Crystal & Space group & Functional & Real permittivity ε′ at 633 nm & Imaginary part of the dielectric function at 633 nm \\
\hline
Pd2Pt3Al3 & Immm & r2SCAN & -8.9 & 18 \\
orthorhombic Mg6AuGa5 & Cmmm & r2SCAN & -26 & 4.9 \\
cubic Y2ZnGa & Fm-3m & r2SCAN & 3.4 & 25 \\
monoclinic Hf4C2N & C2/m & r2SCAN & 2.3 & 12 \\
orthorhombic Ru2SnP & Pmmn & r2SCAN & 4.9 & 14 \\
monoclinic IrZn8Ga2 & C2/m & r2SCAN & 0.06 & 29 \\
orthorhombic YbNiIn4 & Cmcm & r2SCAN & -9.0 & 26 \\
hexagonal Pd6Sb2Se & P-62m & r2SCAN & -3.2 & 17 \\
orthorhombic V2Al5Ge5 & Cmcm & r2SCAN & 15 & 27 \\
tetragonal PtCuIn & P4/nmm & r2SCAN & -13 & 9.4 \\
tetragonal LaCu2GaAl & I-4m2 & r2SCAN & -4.0 & 17 \\
tetragonal Hf2TaRh & P4/mmm & r2SCAN & -6.2 & 17 \\
monoclinic NiCuZn4 & C2/m & r2SCAN & -5.4 & 11 \\
tetragonal SrNi2Ga2 & P4/nmm & r2SCAN & -9.6 & 13 \\
Hf8ON2 & C2/m & r2SCAN & 2.9 & 16 \\
Y3Ni7Si4 & C2/m & r2SCAN & -1.5 & 20 \\